DFT results

When unstrained Fe2O3 (α, R-3c) is measured, the ordered moment is 4.9 μB (for Fe). Fe2O3 (R-3c) (+0.5% biaxial strain in the (10-10) plane) was studied in GGA-PBEsol, where its density of states N(E) averaged over approximately E_F ± 0.2 eV equals 0.748 states/eV per atom, its spin polarisation of the electronic states near the Fermi level equals -97.74 %, its highest spin moment of any atom equals 0.939 μB, its E_strain equals -0.370 meV/atom and its mean in-plane stress σ_∥ (positive = tensile) equals 0.465 GPa.

B1 HfN was studied in PBE+SOC, where its density of states N(E) averaged over approximately E_F ± 0.2 eV equals 0.309 states/eV per atom and its average Fermi velocity equals 10.47 10⁵ m/s.

Within SCAN, CMoNZr (P3m1) (+3.38% shear strain between [11-20] and [1-100]) is found to have a density of states N(E) averaged over approximately E_F ± 0.2 eV of 0.711 states/eV per atom and an average Fermi velocity of 3.153 10⁵ m/s.

Bi2CrV (P-3m1) (+1.6% biaxial strain in the (0001) plane, other dimensions held) was studied in GGA-PBEsol, where its density of states N(E) averaged over approximately E_F ± 0.2 eV equals 0.957 states/eV per atom, its spin polarisation of the electronic states near the Fermi level equals 63.86 %, its highest spin moment of any atom equals 3.052 μB, its E_strain equals 5.028 meV/atom and its mean in-plane stress σ_∥ (positive = tensile) equals 2.426 GPa.

Within GGA-PBEsol, Au2Ga2SeTe3 (Pmm2) (at 4.5 GPa) is found to have a density of states N(E) averaged over approximately E_F ± 0.2 eV of 0.384 states/eV per atom.

AlGaO3 (Pm-3m) was studied in PW91, where its density of states N(E) averaged over approximately E_F ± 0.2 eV equals 0.423 states/eV per atom.

Within LDA, AlB2-type YB2 (P6/mmm) (+2% biaxial strain in the (0001) plane) is found to have a density of states N(E) averaged over approximately E_F ± 0.2 eV of 0.316 states/eV per atom, an average Fermi velocity of 5.991 10⁵ m/s, an E_strain of 10.48 meV/atom and a mean in-plane stress σ_∥ (positive = tensile) of 7.658 GPa.

Within GGA-PBEsol, B2TaV (R-3m) is found to have a density of states N(E) averaged over approximately E_F ± 0.2 eV of 0.252 states/eV per atom and an average Fermi velocity of 4.587 10⁵ m/s.

Within GGA-PBE, AuInNi (P63/mmc) is found to have a density of states N(E) averaged over approximately E_F ± 0.2 eV of 0.448 states/eV per atom.

ordered NiGe0.25Si0.75 (Pm) (+1.5% uniaxial strain along [001], other dimensions held) was studied in GGA-PBEsol, where its density of states N(E) averaged over approximately E_F ± 0.2 eV equals 0.281 states/eV per atom.

Al2Ti (Cmmm) (+0.75% uniaxial strain along [001]) was studied in GGA-PBEsol, where its density of states N(E) averaged over approximately E_F ± 0.2 eV equals 0.438 states/eV per atom, its E_strain equals 0.417 meV/atom and its uniaxial stress σ (positive in tension) equals 1.191 GPa.

Ba2ZrNbO6 (P4/mmm) was studied in GGA-PBEsol, where its density of states N(E) averaged over approximately E_F ± 0.2 eV equals 0.203 states/eV per atom.

antiperovskite Mn3NPd was studied in GGA-PBE (remark: not the ground state), where its density of states N(E) averaged over approximately E_F ± 0.2 eV equals 0.737 states/eV per atom, its spin polarisation of the electronic states near the Fermi level equals 14.41 % and its highest spin moment of any atom equals 2.523 μB.

RhCu (P-6m2) (-1% biaxial strain in the (0001) plane) was studied in GGA-PBEsol, where its density of states N(E) averaged over approximately E_F ± 0.2 eV equals 1.365 states/eV per atom, its average Fermi velocity equals 2.701 10⁵ m/s, its E_strain equals 3.608 meV/atom, its mean in-plane stress σ_∥ (positive = tensile) equals -4.685 GPa and its spin polarisation of the electronic states near the Fermi level equals -4.37 %.

NbAlN (P4/nmm) was studied in BLYP, where its density of states N(E) averaged over approximately E_F ± 0.2 eV equals 0.381 states/eV per atom.

Within GGA-PBE, Al2CGeMg (P3m1) is found to have a density of states N(E) averaged over approximately E_F ± 0.2 eV of 0.206 states/eV per atom.